Calculated properties

Compound, Symmetry, Functional, Result
NaSrSb, #62, HSE06, calculated E_gap 1.73 eV
LiCo2AlO4, Pmn21, r2SCAN+U, mass density 4.06 g/cm³; energy relative to the most stable decomposition products 19 meV/atom